First-principles data

Q: What does DFT (r2SCAN) give for an In atom (bonded to 4 O and 1 H; to 5 O without the defect; 2.00 Å from the defect) at interstitial H (charge -1; as H on metal; nearest metals Ga at 1.8 Å, In at 2.0 Å, Zn at 2.3 Å, Ga at 2.9 Å and In at 3.2 Å) in amorphous InGaZnO4 (a-InGaZnO4) (remark: such values missed their lab check, which had only other elements; a learned potential made the glass; usually not the lowest form at this charge; includes a lasting rearrangement of the glass)?
A: The quadrupole coupling C_Q of ¹¹⁵In is 286 MHz and the field-gradient asymmetry η is 0.86.